Simulation summary

C₇H₇NO₂Se₄ [P2₁/c] (in the unit cell of C₇H₇NO₂S₄) was studied in rMS-RPBEl, where its calculated bandgap equals 1.41 eV.
Within r²SCAN, Ge4SiC3 [R3m] is found to have a calculated bandgap of 0.00 eV.